Calculated properties

SrTi2Bi2O (#123) by r²SCAN+rVV10 -> ρ_calc 7.48 g cm⁻³, formation energy with respect to competing phases 28 meV/atom, cohesive energy E_c 4.66 eV/atom, density of states at the Fermi energy 0.22 per eV per atom
RbSO2F (#11) by r²SCAN+rVV10 -> ρ_calc 3.04 g cm⁻³, formation energy with respect to competing phases 52 meV/atom, cohesive energy E_c 4.03 eV/atom
Zr5AgPb3 (#193) by r²SCAN, intrinsic part, bands filled at 300 K (remark: without its moments) -> r²SCAN intrinsic SHC for a spin current polarized along its flow direction 51 ħ/e S/cm, σ_SH (r2SCAN) -199 ħ/e S/cm
Ba2V2O7 (#2) by r²SCAN+U -> atomic volume 16.4 Å³/atom